monoclinic SrZnB2O5 [C2, monoclinic] by strained cells' stresses (r2SCAN) → longitudinal elastic modulus (AMSET input) 110 GPa
tetragonal Mn7Pt9 [I4/mmm, tetragonal] by r2SCAN meta-GGA → highest magnetic moment on any atom 4.11 Bohr magnetons, magnetic polarization J 0.21 T, abs((N_↑ − N_↓)/(N_↑ + N_↓)) at E_F 25 %, energy of the lowest non-ferromagnetic order relative to the ferromagnetic state -164 meV per magnetic atom